DFT results

We ran r²SCAN on Hf0.5Zr0.5O2:(In,Ta) in the polar Pca2₁ phase, on 12.5% and 12.5% of cation sites respectively (stress-free, one quasi-random Hf12Zr12In4Ta4O64 cell) (remark: not checked against measurements) and found that its average ion-clamped dielectric constant ε_∞ is 4.92.
We ran rev-vdW-DF2 on the reaction 1/2 [RuCl2(CO)3]2(g) + 1/2 Si2H6(g) → Ru(s) + SiCl2(g) + 3 CO(g) + 3/2 H2(g) (remark: this method missed its lab check, putting depositions too far uphill) and found that its reaction energy from total electronic energies is 2.91 eV, its reaction Gibbs energy at 200 °C with all gaseous species at partial pressures of 1 bar is -0.43 eV, its reaction Gibbs energy at 300 °C with all gaseous species at partial pressures of 1 bar is -1.06 eV and its reaction Gibbs energy at 400 °C with all gaseous species at partial pressures of 1 bar is -1.69 eV.
When the reaction TaH2(Cp)* → TaH(Cp)* + H* on Si-terminated TaSi2(10-12) is calculated with harmonic transition-state theory on optB88-vdW//rev-vdW-DF2 (remark: the same calculation in rev-vdW-DF2 missed its lab check on barriers), the log10 of the site-normalized backward rate constant in s⁻¹ at unit coverages, 300 °C is 9.8.
When an adatom of Br on free-standing monolayer 2H-MoS2 is calculated with r2SCAN+rVV10, the stable charge state at midgap Fermi level is 0.00 e.
When the gas-phase dissociation SnMe(NH2)3 → SnMe(NH2)2 + NH2 is calculated with ωB97M-V//ωB97X-D3(BJ) (remark: not checked against measurements), the bond dissociation energy D_0 is 3.18 eV.
When an O atom (bonded to 2 In, 1 Ga and 1 Zn; 2.64 Å from the defect) at an O vacancy holding one H (charge -1; as H on metal; the missing O was bonded to 3 In and 1 Zn; nearest metals Zn at 1.7 Å, In at 2.0 Å, In at 2.3 Å, In at 2.3 Å and Zn at 3.0 Å) in a-InGaZnO4 is calculated with r²SCAN (remark: such values missed their lab check; a learned potential made the glass; it may ionize in a larger cell; metals trap two of the electrons, and in HSE06 such forms are almost never as stable as charge +1), the ¹⁷O quadrupole coupling C_Q (eQV_zz/h) is 3.60 MHz and the EFG tensor asymmetry is 0.89.
When NH3 on the mixed aluminum/scandium-terminated Al3Sc (111) surface is calculated with detailed balance with unit sticking on RPBE//rev-vdW-DF2 (remark: the same calculation in rev-vdW-DF2 missed its lab check on binding energies), the log₁₀ of the desorption rate coefficient in s⁻¹ at 200 °C is 9.0, the log₁₀ of the desorption rate coefficient in s⁻¹ at 300 °C is 10.0 and the log₁₀ of the desorption rate coefficient in s⁻¹ at 400 °C is 10.7.
When the reaction AcOH → OAc* + H* (by O-H scission; AcOH = acetic acid) on hydroxylated m-ZrO2(-111) with 4.5 bridging OH/nm² (1.33 nm² cell) is calculated with HSE06-D3(BJ)//r2SCAN+rVV10 (remark: not checked against measurements), the reaction energy from the separated reactants to the adsorbed products is -1.54 eV.
We ran r²SCAN on copper interstitial in amorphous Ta3N5 (charge +2, mean over cells) (remark: a learned potential made the glass) and found that its Bader charge of Cu in the initial state of the migration is 0.96 e, its M_tot at the migration IS is 1 μ_B, its nearest-neighbour distance of Cu in the initial state of migration is 2.00 Å and its distortion energy of the amorphous matrix in the initial state of migration is 1.45 eV.
When an In atom (bonded to 6 O; 3.82 Å from the defect) at interstitial H (charge -1; as H on metal; nearest metals Ga at 1.8 Å, In at 1.8 Å, Zn at 2.9 Å, In at 3.0 Å and In at 3.3 Å) in amorphous In-Ga-Zn-O (In:Ga:Zn = 3:1:2) is calculated with r²SCAN (remark: such values missed their lab check, which had only other elements; a learned potential made the glass; usually not the lowest form at this charge), the ¹¹⁵In nuclear quadrupole coupling constant (C_Q) is 182 MHz and the EFG tensor asymmetry is 0.85.
We ran RPBE//r2SCAN+rVV10 on the reaction SiHCl3(g) → SiHCl2* + Cl* (dissociative adsorption; SiHCl2 goes to the Ge atom and Cl to the Si atom) at the two atoms of one dimer (bare Si and bare Ge) on H-passivated Si0.5Ge0.5(001)-2×1, except at the reaction site, pseudomorphic to Si with −2.0% in-plane strain (2.36 nm² cell) (remark: not checked against measurements; one random arrangement of the alloy) and found that its E_ads before reaction (negative = bound) is 0.38 eV and its reaction energy relative to the separated reactants is -1.15 eV.
We ran transition-state theory on rev-vdW-DF2//r2SCAN+rVV10 on MoO2Cl2 adsorbed on a full inhibitor layer of 1-octanethiol (bound by OctSH + OH* → C8H17S* + H2O; 4.5 per nm²), less one molecule per cell, on OH-terminated amorphous Al2O3 (7.2 OH nm⁻²) (1.11 nm² cell, gas at 10 Pa) (remark: not checked against measurements; one patch of a glass that a learned potential made; the slab has a lower form; with estimated vibrations) and found that its log10(θ) at adsorption-desorption equilibrium for the intact molecule, 400 °C, reactions ignored is -8.9.